Computed values

formula	space group	case	theory	lowest optical phonon frequency at Γ (imaginary shown as negative) [1/cm]
NiRu2W	I4/mmm, tetragonal	in the unit cell of WCo2Ni	SevenNet-0 (machine-learned potential)	169.7
LaPdGe2Si	I4mm	-	DFT (PBEsol)	98.83